[SevenNet-l3i5 (machine-learned potential)] Hf4Co3Au (Pm): shear modulus (Hill average) = 19.45 GPa, Young's modulus (Hill average) = 55.54 GPa, Poisson's ratio (Hill average) = 0.428, longitudinal speed of sound in a polycrystal = 3.416 km/s, transverse speed of sound in a polycrystal = 1.214 km/s, elastic Debye temperature = 159.4 K